Task: estimate the PET-OMat-S (machine-learned potential) result for CaCu5-type LaCo5 (+1.6% (11-20) biaxial strain, out-of-plane dimension fixed).
Answer: E(ε) − E(0) 5.242 meV/atom and direction-averaged in-plane stress σip (positive for tension) 3.345 GPa